First-principles data

According to DFT-r2SCAN, the (110) facet of fluorite-type CoSi$_2$ (Fm$\bar{3}$m, cubic) (terminated by a half-occupied layer of CoSi$_2$ over CoSi$_2$) has a change in distance of the outermost Si atoms from the slab midplane on relaxation of -0.14 Å and a change in distance of the outermost Co atoms from the slab midplane on relaxation of -0.01 Å.
According to r2SCAN+rVV10, the (100) surface of C5H6N3NaO7 (P21/m) (ending in 2 H over H2O4) has a change in distance of the outermost H atoms from the slab midplane on relaxation of 0.49 Å.
At the DFT-r2SCAN level, the (110) facet of ordered Cd$_{0.25}$Zn$_{0.75}$O (Pmn2$_1$, orthorhombic) (terminated by CdO over ZnO) shows a change in distance of the outermost O atoms from the slab midplane on relaxation of -0.04 Å and a change in distance of the outermost Cd atoms from the slab midplane on relaxation of -0.10 Å.
According to r2SCAN+rVV10, the (010) facet of beta-K2SO4-type Rb$_2$ZnBr$_4$ (terminated by Br over Rb$_2$ZnBr$_2$) has a change in distance of the outermost Br atoms from the slab midplane on relaxation of -0.08 Å.
At the DFT-r2SCAN level, the (0001) surface of Mg3Au (P63/mmc) (ending in Mg over MgAu) shows a change in distance of the outermost Mg atoms from the slab midplane on relaxation of -0.09 Å.
At the DFT-r2SCAN level, the (100) facet of Ce$_2$Mo$_2$C$_3$ (C2/m, monoclinic) (terminated by a half-occupied layer of C over Ce) shows a change in distance of the outermost C atoms from the slab midplane on relaxation of -0.34 Å.
According to r2SCAN+rVV10, the (001) surface of La6Ir2TeSe3 (C2/m) (ending in half a plane of Te over La) has a change in distance of the outermost Te atoms from the slab midplane on relaxation of 0.18 Å.
According to r2SCAN+U, the (110) surface of CaNiSi2O6 (C2/c) (ending in O (out of SiO2) over SiO (out of SiO2) and O) has a change in distance of the outermost O atoms from the slab midplane on relaxation of -0.39 Å.
According to DFT-r2SCAN, the (001) facet of SrYBS$_4$ (P2$_1$/m, monoclinic) (terminated by Sr over S) has a change in distance of the outermost Sr atoms from the slab midplane on relaxation of -0.34 Å.
At the DFT-r2SCAN level, the (130) facet of Hf$_3$GaN (Cmcm, orthorhombic) (terminated by Ga over Hf) shows a change in distance of the outermost Ga atoms from the slab midplane on relaxation of 0.10 Å.
At the DFT-r2SCAN level, the (100) facet of Na$_2$Zn$_2$Si$_2$O$_7$ (Ama2, orthorhombic) (terminated by a half-occupied layer of Na over O) shows a change in distance of the outermost Na atoms from the slab midplane on relaxation of -0.36 Å.
According to r2SCAN+rVV10, the (20-1) surface of C14H16Ag2F6N6O8S2 (C2/m) (ending in F over C, 2 F, 2 O, S, 2 H, OH, O, H, 2 H, CH2 and 3 C) has a change in distance of the outermost F atoms from the slab midplane on relaxation of -0.29 Å.
According to DFT-r2SCAN, the (100) facet of NdPdSn (Pnma, orthorhombic) (terminated by Nd over PdSn) has a change in distance of the outermost Nd atoms from the slab midplane on relaxation of -0.35 Å.
At the DFT-r2SCAN level, the (001) facet of Pd$_5$SnAs (P4/mmm, tetragonal) (terminated by a half-occupied layer of As over 2 Pd) shows a change in distance of the outermost As atoms from the slab midplane on relaxation of -0.27 Å.
At the r2SCAN+U level, the (110) facet of ZnMn$_2$F$_6$ (P4$_2$/mnm, tetragonal) (terminated by 3 F over Zn$_2$Mn$_4$F$_6$) shows a change in distance of the outermost F atoms from the slab midplane on relaxation of -0.04 Å.
At the DFT-r2SCAN level, the (110) facet of DyZn$_{12}$ (I4/mmm, tetragonal) (terminated by a half-occupied layer of Zn over 2 Zn and 2 Zn) shows a change in distance of the outermost Zn atoms from the slab midplane on relaxation of -0.04 Å.
At the r2SCAN+U+rVV10 level, the (110) facet of C$_3$H$_9$F$_6$N$_3$O$_2$V$_2$ (P222$_1$, orthorhombic) (terminated by HF over HF and H$_2$F) shows a change in distance of the outermost H atoms from the slab midplane on relaxation of 0.25 Å and a change in distance of the outermost F atoms from the slab midplane on relaxation of -0.20 Å.
At the r2SCAN+U level, the (011) surface of Rb2NaCoF6 (Immm) (ending in half a plane of Na over Rb) shows a change in distance of the outermost Na atoms from the slab midplane on relaxation of -0.25 Å.
At the DFT-r2SCAN level, the (011) facet of CoAs (Pnma, orthorhombic) (terminated by As over Co) shows a change in distance of the outermost As atoms from the slab midplane on relaxation of -0.04 Å.
At the DFT-r2SCAN level, the (100) surface of SrVN2 (P21/c) (ending in Sr over N) shows a change in distance of the outermost Sr atoms from the slab midplane on relaxation of -0.09 Å.
According to DFT-r2SCAN, the (001) facet of CrNiP (Pnma, orthorhombic) (terminated by Cr over P) has a change in distance of the outermost Cr atoms from the slab midplane on relaxation of -0.03 Å.
At the r2SCAN+U level, the (100) surface of Sr2CoF6 (P21/c) (ending in F over Sr, F and F) shows a change in distance of the outermost F atoms from the slab midplane on relaxation of 0.01 Å.
According to DFT-r2SCAN, the (110) facet of MgZn$_2$S$_3$ (Cmc2$_1$, orthorhombic) (terminated by MgZnS$_2$ over Zn$_2$S$_2$) has a change in distance of the outermost S atoms from the slab midplane on relaxation of 0.12 Å, a change in distance of the outermost Mg atoms from the slab midplane on relaxation of -0.35 Å and a change in distance of the outermost Zn atoms from the slab midplane on relaxation of -0.44 Å.
According to DFT-r2SCAN, the (10$\bar{1}$1) facet of IrF$_3$ (R$\bar{3}$c, rhombohedral) (terminated by a half-occupied layer of Ir over F) has a change in distance of the outermost Ir atoms from the slab midplane on relaxation of -0.42 Å.